Computed values

monoclinic Co₃NiP₄ in Pm, monoclinic, neutral vacant P site (Va_P) (next to 4 Co and 2 Ni), supercell size: 32 atoms, reference: pure elements / r2SCAN meta-GGA / formation energy E_f 0.6 eV
orthorhombic Zr₃SiO in Cmcm, orthorhombic, (1 0 0) facet, film thickness 7.0 Å / DFT (PBEsol) / density of states N(E) averaged over approximately E_F ± 0.2 eV 0.753 states/eV per atom
rock-salt CrN in Fm-3m, cubic / DFT-LDA (remark: not the ground state; doubtful: it includes the strain energy of another functional's geometry) / heat of formation -0.5 eV atom⁻¹ [measured: formation enthalpy = -121 kJ/mol, or -0.627 eV/atom (298 K)]
trigonal TaMo₂N₃ in P-31m, trigonal / GAM (remark: doubtful: it includes the strain energy of another functional's geometry) / heat of formation 0.1 eV atom⁻¹
monoclinic Mg₃Ni₄P₄ in C2/m, monoclinic / DFT-LDA / density of states N(E) averaged over approximately E_F ± 0.4 eV 0.430 states/eV per atom
ScHfSb in P4/nmm, Mg substituting for Sc, 1 in 8 / r2SCAN meta-GGA / ΔE_sub 1.0 eV
monoclinic PbMn₂Br₆ in C2/m, monoclinic, 2D sheet, 2L / HISS / computed energy gap 4.2 eV
ZrNi2Si2 in I4/mmm, Mn substituting for Ni, 1 in 10 / r2SCAN meta-GGA / lattice parameter a 3.750 Å / c-axis lattice parameter 9.664 Å / mean distance between the dopant and its 4 nearest neighbours 2.257 Å / atomic volume change ΔΩ/Ω_0 0.241 %
monoclinic Ag₂HgGeS₃Te in Cm, monoclinic, Te-site Bi (Bi_Te), 1 out of 4 / DFT (PBEsol) (remark: doubtful) / net spin magnetic moment per cell 0.482 Bohr magnetons / highest spin magnetic moment among all atomic sites 0.108 Bohr magnetons
triclinic SnGe₂Si₄ in P1, triclinic, Sn-site Tl (Tl_Sn) (next to 1 Ge, 1 Si and 2 Sn), 1 out of 4 / DFT (PBEsol) / density of states N(E) averaged over approximately E_F ± 0.4 eV 0.093 states/eV per atom
monoclinic Ba₃Sr₂CaO₆ in C2, monoclinic / MACE-MPA-0 (machine-learned potential) / S-wave velocity of the polycrystalline material 2.635 km/s / Debye temperature Θ_D from the average sound velocity 326.4 K
tetragonal Ba₈Ca in I4/mmm, tetragonal, (0 0 1) facet, film thickness 9.4 Å / r²SCAN+SOC / density of states N(E) averaged over approximately E_F ± 0.2 eV 1.527 states/eV per atom